vdW-DF3-opt2 run on Mg2Zn6S7Se in Cm, neutral vacancy on the sulfur sublattice (site 4 of 7), vs. pure elements, 32 atoms/cell (remark: doubtful: it includes the strain energy of another functional's geometry) finished: formation energy = 3.93 eV
r2SCAN+SOC run on CaLaInSn in F-43m, neutral calcium-on-tin antisite defect, vs. pure elements, 32 atoms/cell (remark: doubtful) finished: formation energy = 0.62 eV